First-principles data

Compound, Space group, Functional, "Spread of the superconducting gap over the Fermi surface in r2SCAN, with any correction for spin-orbit coupling [%]", "London penetration depth without defects in r2SCAN, with any correction for spin-orbit coupling [nm]", "Coherence length without defects in r2SCAN, with any correction for spin-orbit coupling [nm]", "Product of λ and the phonons' mean square energy in r2SCAN, with any correction for spin-orbit coupling [meV²]", Logarithmic mean energy of the phonons that couple [meV]
La₁₂Ni₆Zn, "Im-3, cubic", r2SCAN, 31, 128, 32, 62, 5.7